Simulation summary

| crystal | space group | system | functional | remark | M_tot per cell [Bohr magnetons] | maximum atom-resolved spin moment [Bohr magnetons] |
|---|---|---|---|---|---|---|
| β-gallium monoselenide | - | As incorporated on the Se sublattice, sublattice concentration 1/16 | LDA | doubtful | 0.000 | 0.000 |
| trigonal TiSiC2 | P3m1, No. 156 | Nb incorporated on the Ti sublattice (site 1 of 2), sublattice concentration 1/8 | vdW-DF-C09 | doubtful | 0.002 | 0.000 |
| Hf3ZrO8 | P1 | neutral Hf vacancy (site 1 of 3), 36-atom cell | r²SCAN | doubtful | 2 | 0.750 |
| Mg2Zn3O5 | Imm2 | Ag substituting for Mg, 1 in 6 | r²SCAN+D3(BJ)-ATM | - | 1 | 0.312 |
| hexagonal Y4Sb2S3 | P-6m2, No. 187 | Ge incorporated on the Sb sublattice (site 1 of 2), Ge doping level: 25% | rSCAN | doubtful | 0.185 | 0.021 |
| monoclinic RbMg4ScAs4 | P2/m, No. 10 | neutral antisite Sc on the Mg sublattice (7-fold site), supercell size: 30 atoms | PBEsol | doubtful | 0.048 | 0.011 |
| cubic elemental silicon (Si) | I-43m, No. 217 | P at a substitutional site (site 2 of 4), P doping level: 2.17% | PBEsol | doubtful: the moment doesn't fit the electron count, so bands are partly filled on this k-mesh | 0.756 | 0.007 |
| LiNbO3-type magnesium metasilicate | - | neutral Mg-site vacancy, supercell size: 40 atoms | PBE+D3(BJ) | - | 2 | 0.218 |
| tetragonal silicon(IV) oxide (SiO2) | I4/mcm, No. 140 | neutral Si-site vacancy, supercell size: 24 atoms | rev-vdW-DF2 | - | 4 | 0.738 |
| trigonal In3GaSe2S2 | P3m1, No. 156 | Sn incorporated on the In sublattice (next to 1 In and 3 S), sublattice concentration 1/12 | PBE+D3(BJ) | doubtful: the moment doesn't fit the electron count, so bands are partly filled on this k-mesh | 0.661 | 0.106 |
| orthorhombic magnesium difluoride (MgF2) | Imma, No. 74 | Bi incorporated on the Mg sublattice, sublattice concentration 1/8 | PBE+D4 | - | 1 | 0.996 |
| beta-trisilicon tetranitride | - | Al incorporated on the Si sublattice, sublattice concentration 1/12 | TPSS | doubtful: the moment doesn't fit the electron count, so bands are partly filled on this k-mesh | 0.778 | 0.137 |